[Zn(H<sub>2</sub>O)<sub>6</sub>]²⁺ + C<sub>2</sub>H<sub>6</sub>O<sub>2</sub> = [Zn(C<sub>2</sub>H<sub>6</sub>O<sub>2</sub>)(H<sub>2</sub>O)<sub>4</sub>]²⁺ + 2 H<sub>2</sub>O (aqueous), ligand, in any protonation state: ethylene glycol | ωB97M-V/SMD//B3LYP-D4 with no outer waters (remark: this method missed its lab check; the method's mean absolute error on like measurements is 8.1 log units) | log₁₀ K<sub>bind</sub> (25 °C): 0.6 | standard Gibbs free energy of reaction at 25 °C: -3.5 kJ mol⁻¹
[Al(H<sub>2</sub>O)<sub>6</sub>]³⁺(aq) + C<sub>3</sub>H<sub>6</sub>NO<sub>2</sub>⁻(aq) ⇌ [Al(C<sub>3</sub>H<sub>7</sub>NO<sub>2</sub>)(OH)(H<sub>2</sub>O)<sub>4</sub>]²⁺(aq) + H<sub>2</sub>O, ligand, in any protonation state: L-alaninate | ωB97M-V/C-PCM//B3LYP-D4 with no outer waters (remark: the same calculation in ωB97M-V/SMD missed its lab check) | log₁₀ K<sub>bind</sub> (25 °C): 30.5